Simulation summary

LaLuO3 (space group P3m1) | TPSS | V/N: 14.5 Å3/atom